Task: estimate the transition-state theory on rev-vdW-DF2//r2SCAN+rVV10 result for the reaction O-H* + MoCl5 → O-MoCl4* + HCl at a full inhibitor layer of butanethiol (bound by BuSH + OH* → C4H9S* + H2O; 4.1 per nm²), less one molecule per cell, on amorphous MoO3 with 4.1 × 10¹⁴ OH/cm² (model of Mo native oxide) (surface cell area 1.46 nm², p = 10 Pa) (remark: not checked against measurements; from a constrained structure, not a true saddle; one patch of a glass that a learned potential made; the products lie above the transition state; with estimated vibrations).
Answer: Arrhenius activation energy of the surface reaction starting from the adsorbed state at 400 °C 0.44 eV, log10 of the rate constant from the adsorbed state in s⁻¹ at 400 °C 10.3 and log10 of the reaction probability at 400 °C -2.2

Task: estimate the RPBE result for regular Hf–O bond near the interface between amorphous InGa3Zn2O8 and amorphous HfO2 on top of it (1.6 Å into the amorphous HfO2 from interface 2, total charge 0, reaction: Hf-O + H2 → Hf-H + H-O) (remark: one path at one site in one model; not checked against measurements).
Answer: E_IS − E(site⁰) − E(H2, gas) 1.14 eV, transition-state energy relative to the isolated neutral site and gas-phase H2 2.01 eV and final-state energy, E_FS, with the bare neutral site and H2 in the gas phase as the energy zero 1.72 eV

Q: What does LAK ΔSCF on r2SCAN geometries give for an O atom (of a hydroxyl; neighbours Zn at 2.03 Å (which has 4 O), Zn at 2.05 Å (5 O), In at 2.26 Å (5 O); H at 0.979 Å; 0.98 Å from the defect) at interstitial H (charge +1; as a hydroxyl; nearest metals Zn at 2.3 Å, Zn at 2.4 Å, Zn at 2.4 Å, In at 2.5 Å and Ga at 3.0 Å) in amorphous oxide with a metal composition of In:Ga:Zn = 4:2:3 (remark: a learned potential made the glass; without the cell's charged background, about 0.2 eV higher per unit of positive charge)?
A: The O 1s BE shift vs. mean O BE of the defect-free film is 1.75 eV.

Task: estimate the rev-vdW-DF2//r2SCAN+rVV10 result for the reaction O-H* + AlMe2(OiPr) → O-AlMe2* + iPrOH (AlMe2(OiPr) = isopropoxodimethylaluminium) on amorphous Al2O3 with 7.2×10¹⁴ OH/cm² (simulation cell cross-section 1.11 nm²) (remark: r2SCAN+rVV10 missed its lab check on barriers; an unconfirmed saddle; one patch of a glass that a learned potential made; the slab has a lower form).
Answer: apparent barrier (transition state vs. separated reactants) -2.15 eV

Q: What does optB88-vdW//r2SCAN+rVV10 give for H2 adsorbed on a full inhibitor layer of methanesulfonic acid (bound by MeSO3H → CH3SO3* + ½ H2; 6.1 per nm²) on clean (110) surface of tungsten (simulation cell cross-section 1.48 nm²) (remark: r2SCAN+rVV10 missed its lab check on layers' densities and losses)?
A: The energy change on adsorption of the intact molecule (negative if bound) is -0.10 eV.

Task: estimate the ωB97M-V/C-PCM//B3LYP-D4 result for OH⁻ attack on a Hf(OH)3-OHf(OH)3 cluster representing HfO2 with Hf–O bond rupture in aqueous medium (4 extra explicit H2O, [etchant] = 1 M, hydrolysis pathway) (remark: this method missed its lab check; includes the metal's uptake of water; the metal may hold too few waters; forms with a further bridge, which can be much lower, were left out).
Answer: G(reactant complex) − G(separated reactants) at 25 °C -164.6 kJ mol⁻¹, ΔG(separated reactants → TS) at 25 °C for Hf–O rupture -98.3 kJ mol⁻¹ and Gibbs free energy of the product complex relative to the separated reactants at 25 °C -145.8 kJ mol⁻¹

Q: What does PBE0-D3(BJ) give for the gas-phase reaction MoF4(OH) → MoF3(OH) + F?
A: The bond strength as the dissociation enthalpy at T = 298 K is 412.8 kJ mol⁻¹ and the ΔS(298 K, 1 bar) for the reaction is 155 J/(mol K).

Q: What does rev-vdW-DF2 give for a bilayer of H-WSTe (S-W-Te from the bottom) on WSe2 sliding from AbA BaB to AbA CbC stacking (atomic planes listed from the bottom, A/B/C for anions, layers strained to share one in-plane unit cell) (remark: not checked against measurements; sensitive to the choice of valence shells)?
A: The interlayer binding energy per unit area in the AbA BaB configuration is 22.54 meV/Å², the energy barrier for sliding out of AbA BaB stacking is 21.60 meV per unit cell, the area-normalised barrier to interlayer sliding from AbA BaB stacking is 2.260 meV/Å², the activation energy for interlayer sliding from AbA CbC stacking is 8.73 meV per unit cell and the peak interlayer shear stress on sliding from AbA BaB stacking is 506 MPa.

Q: What does HSE06 on r2SCAN geometries give for a Zn atom (bonded to 4 O at 1.91 to 2.14 Å) in amorphous oxide with a metal composition of In:Ga:Zn = 1:1:2 (pristine, quenched model 2) (remark: such values missed their lab check; a learned potential made the glass)?
A: The C_Q (e²qQ/h) of ⁶⁷Zn is -20.1 MHz.

Q: What does B2GP-PLYP-D3(BJ)//ωB97X-D3(BJ) give for the gas-phase dissociative electron attachment e⁻ + GeMe(NH2)3 → Ge(NH2)3 + CH3⁻ (remark: not checked against measurements)?
A: The reaction threshold energy from thermochemistry at 0 K is 3.34 eV.

Task: estimate the PBE0-D3(BJ)//ωB97X-D3(BJ) result for the gas-phase dissociative electron attachment e⁻ + Si(allyl)(OMe)3 → Si(OMe)3 + allyl⁻ (remark: not checked against measurements).
Answer: reaction threshold energy from thermochemistry at 0 K 2.85 eV

Q: What does RPBE at r2SCAN's lattice give for interstitial N paired with a substitutional Te atom in silicon (Si) (charge +1, Cs symmetry, local vibrational mode: the 3rd highest of 3, mostly of atoms other than the defect's N)?
A: The harmonic vibrational frequency (64-site supercell, single k-point) is 585 cm-1.

Task: estimate the ωB97M-V//ωB97X-D3(BJ) result for the gas-phase dissociation GeFI3⁺ → GeI3⁺ + F (remark: not checked against measurements).
Answer: ΔE_diss(0 K) 2.90 eV

Task: estimate the r2SCAN meta-GGA result for a Mg-on-Si substitution in zinc-blende Ge0.5Si0.5.
Answer: Bader charge of the Mg atom in charge state -1 1.52 e and Bader charge of the Mg atom in charge state -2 1.54 e

Task: estimate the r2SCAN ΔSCF on r2SCAN+rVV10 geometries result for an O atom (in C5H2F6O2; bonded to C, and to Si of the surface; accepting an H bond from O) of reacted hexafluoroacetylacetone (enol) (turned into C6H5F6O2 (with CH3 from the slab, on Si)) on α-cristobalite SiO2(101) with 2.4 OSiMe3 and 2.4 OH per nm² (coverage 0.61 per nm²) (remark: its lab check passed, but had no case like this; one of several forms of this termination; other products may be lower).
Answer: O 1s XPS binding energy referred to the vacuum level of the surface before adsorption and calibrated to a single measured peak 537.37 eV, O 1s core-level shift with respect to the substrate line 0.10 eV, initial-state part of BE(O 1s) − BE(substrate O 1s) 0.38 eV and final-state contribution to the O 1s core-level shift relative to the substrate peak -0.28 eV

Task: estimate the r2SCAN+rVV10 result for epitaxial Rh strained to the in-plane lattice of Au(111) (remark: this method missed its lab check on wetting).
Answer: energy per atom to add ML 1, referenced to strain-free bulk metal (negative if wetting) 1.06 eV, formation energy per atom of monolayer 2 relative to the unstrained bulk metal -0.03 eV, formation energy per atom of monolayer 3 relative to the unstrained bulk metal 0.19 eV, change in surface free energy from the first ML at 0 K, with the metal chemical potential set to the bulk metal 2.34 J m⁻², average energy per atom to desorb the whole first monolayer as free atoms 4.73 eV and energy per atom to bury the first monolayer beneath the top substrate layer -0.50 eV